scalar-relativistic r2SCAN gives an isolated pair of neutral Ag and Ba atoms (lowest electronic state found, positive if the Ba end is positive) an electric dipole moment at an internuclear distance of 1.4 Å of 7.11 D, an electric dipole moment at an internuclear distance of 1.5 Å of 7.36 D, an electric dipole moment at an internuclear distance of 1.6 Å of 7.45 D, an electric dipole moment at an internuclear distance of 1.8 Å of 7.44 D, an electric dipole moment at an internuclear distance of 2 Å of 2.12 D and an electric dipole moment at an internuclear distance of 2.2 Å of 2.33 D.
scalar-relativistic r2SCAN predicts that an isolated pair of neutral Ba and Lu atoms (lowest electronic state found, positive if the Lu end is positive) has an electric dipole moment at an internuclear distance of 1.5 Å of -1.12 D, an electric dipole moment at an internuclear distance of 1.6 Å of -1.17 D, an electric dipole moment at an internuclear distance of 1.8 Å of -1.38 D, an electric dipole moment at an internuclear distance of 2 Å of -2.33 D, an electric dipole moment at an internuclear distance of 2.2 Å of -5.96 D and an electric dipole moment at an internuclear distance of 2.4 Å of -5.80 D.
scalar-relativistic r2SCAN predicts that an isolated system of one neutral rubidium atom and one neutral thallium atom (lowest electronic state found, positive when Tl carries the partial positive charge) has an electric dipole moment at an internuclear distance of 0.35 Å of -2.53 D, an electric dipole moment at an internuclear distance of 0.4 Å of -3.55 D, an electric dipole moment at an internuclear distance of 0.45 Å of -0.04 D, an electric dipole moment at an internuclear distance of 0.5 Å of 0.81 D, an electric dipole moment at an internuclear distance of 0.6 Å of -2.24 D and an electric dipole moment at an internuclear distance of 0.7 Å of -5.92 D.
PBE0-D3(BJ) gives gaseous Pb(OH) a permanent electric dipole moment of 2.17 D, a highest occupied molecular orbital (HOMO) energy of -4.54 eV, a theoretical E_LUMO − E_HOMO of 1.98 eV, a zero-point vibrational correction of 30.7 kJ mol⁻¹, a standard molar entropy at 298 K of 268 J/(mol K) and a harmonic IR peak position of the most intense band of 532 cm⁻¹.